tetragonal Au2Cu2InSn (I4mm, tetragonal) | revTPSS | N(E) within ~0.2 eV of EF: 0.305 states/eV per atom
rhombohedral Hf3V2N5 (R-3m, rhombohedral) | SevenNet-0 (machine-learned potential) | lowest Γ-point phonon frequency excluding acoustic modes (imaginary reported as negative): 62.19 cm^-1
trigonal ordered CdS0.5Te0.5 (P3m1, trigonal) | optB88-vdW | lowest Γ-point phonon frequency excluding acoustic modes (imaginary reported as negative): 29.56 cm^-1
ordered W0.5Mo0.5O2, freestanding sheet | GLLB-SC | direction-averaged hole mass mh (harmonic mean): 0.691 mₑ
tetragonal Mn6AuAlC2 (P4/mmm, tetragonal) | PET-OMat-S (machine-learned potential) | Hill shear modulus: 76.14 GPa | E_Hill: 195.1 GPa | elastic stiffness constant C11: 266.5 GPa | elastic stiffness constant C12: 73.12 GPa | elastic stiffness constant C13: 91.58 GPa | elastic stiffness constant C33: 295.5 GPa
tetragonal Ca4PSbO (I4mm, tetragonal), +1.6% (001) biaxial strain, out-of-plane dimension fixed | PBEsol | me*: 0.26 mₑ
hexagonal GdHgAl (P6_3/mmc, hexagonal) | PBE | heat of formation: -0.5 eV per atom
Al2PAs (R3m) | PBEsol | heat of formation: -0.5 eV per atom